Calculated properties

compound & symmetry & method & formation energy from the elements [eV atom⁻¹] & lab value \\
\hline
lanthanum chromium sulfide LaCrS$_{3}$ & #62 & r²SCAN & -1.77 & - \\
zinc telluride & #161 & GGA-PBE & -0.30 & ZnTe (F-43m): formation enthalpy = -30 kcal/mol (298 K) \\
thorium platinum germanide ThPtGe & #189 & r²SCAN & -1.00 & - \\
Mn2GeO4 & Imma & r2SCAN+U & -2.01 & - \\
calcium manganese oxide CaMn$_{3}$O$_{6}$ & #148 & r²SCAN & -2.31 & - \\
BaFe$_{2}$OSe$_{2}$ & #123 & r²SCAN & -1.31 & - \\
CsNa3SiO4 & P-1 & r²SCAN & -2.21 & - \\
potassium hydrogen sulfide & #11 & r²SCAN & -0.91 & KSH (R-3m): formation enthalpy = -264.3 kJ/mol, or -0.9131 eV/atom (298.15 K) \\
AlB2-type magnesium diboride & #191 & r²SCAN & -0.18 & formation enthalpy = -13.3 kcal/mol (298 K) \\
SrMnN2 & P21 & r²SCAN & -0.72 & - \\
NaOH·2H$_{2}$O & #31 & r2SCAN+rVV10 & -1.21 & - \\
KBiFe2O5 & C2/c & r2SCAN+U & -1.65 & - \\